Calculated properties

Ag4GeSe2SiTe4 (Cm, No. 8); HSE06; mean distance from Ge to its 4 nearest neighbours 2.520 Å; mean distance from Si to its 4 nearest neighbours 2.426 Å
SnGeSi14C4 (Pm); r2SCAN; mean distance from Ge to its 4 nearest neighbours 2.090 Å; mean distance from Sn to its 4 nearest neighbours 2.240 Å
In4Pb3GeTe4 (Pm); r2SCAN+D3(BJ); mean distance from Ge to its 4 nearest neighbours 2.681 Å; mean distance from Pb to its 4 nearest neighbours 2.829 Å
As8GeSi3Zn4 (C2, No. 5); r2SCAN; mean distance from Ge to its 4 nearest neighbours 2.499 Å; mean distance from Si to its 4 nearest neighbours 2.391 Å
GeN8SiSn2Zn4 (Pm, No. 6); r2SCAN; mean distance from Ge to its 4 nearest neighbours 1.864 Å; mean distance from Si to its 4 nearest neighbours 1.761 Å
Ge5Ni2Pt6Si3Sr4 (Fmm2, No. 42); r2SCAN; mean distance from Ge to its 4 nearest neighbours 2.499 Å
Sn2Ge2Si9C (Cm); r2SCAN; mean distance from Ge to its 4 nearest neighbours 2.463 Å; mean distance from Sn to its 4 nearest neighbours 2.572 Å